DFT results

monoclinic Ga₅Mg in C2/m, no. 12, (110) surface plane, film 3.7 angstroms in thickness by BEEF-vdW (remark: doubtful: it includes the strain energy of another functional's geometry) → specific surface energy 0.63 J/m²
Cu2Ge3O8 in C2/m, (100) surface, 14.4 Å film by PBEsol (remark: not the ground state) → specific surface energy 0.50 J/m²